Formula	Symmetry	Functional	ΔHf [eV/atom]
YPd2P2	P4/nmm	PET-OMat-S (machine-learned potential)	-0.91